crystal  space group  method  result
orthorhombic Bi₂OSe₂  No. 72  r²SCAN+rVV10  distance between the nearest bismuth and oxygen atoms 2.35 Å; distance between the nearest bismuth and selenium atoms 2.79 Å
trigonal MnMg₂F₆  No. 162  r²SCAN+U  distance between the nearest magnesium and fluorine atoms 1.98 Å; distance between the nearest manganese and fluorine atoms 2.15 Å
Tl2Sn2S3  C2/c  r²SCAN+rVV10  distance between the nearest tin and sulfur atoms 2.53 Å; distance between the nearest thallium and sulfur atoms 2.95 Å
monoclinic B₃AsO₆  No. 5  DFT (r2SCAN)  distance between the nearest boron and oxygen atoms 1.33 Å; distance between the nearest arsenic and oxygen atoms 1.77 Å